crystal, symmetry, case, theory, remark, surface energy per unit area [J/m2]
linzhiite (FeSi₂), -, "(110) face, 11.4 Å slab", DFT-LDA, doubtful: it includes the strain energy of another functional's geometry, 2.06
tetragonal Ir₂BaAs₂, "I4/mmm, tetragonal", "(101) face, 15.4 Å slab", BEEF-vdW, doubtful: it includes the strain energy of another functional's geometry, 0.80